VRu3 [P63/mmc] was studied in r²SCAN, where its total magnetic moment per atom equals 0.08 Bohr magnetons per atom.

orthorhombic Cd3TeS2 [Fdd2, #43] was studied in r2SCAN+rVV10, where its total magnetic moment per atom equals 0.00 Bohr magnetons per atom.